With r2SCAN+rVV10, we obtain for ethanethiol adsorbed on clean NiO(100) (undissociated, 0.73 molecules/nm²) (remark: no Hubbard U) a shortest bond from adsorbate S to surface Ni of 2.37 Å.